DFT results

formula  symmetry  case  functional  mean atomic volume [A^3/atom]
rhombohedral MgNi₄Ga₃  R-3m  at 8 GPa  PET-OMat-S (machine-learned potential)  12.0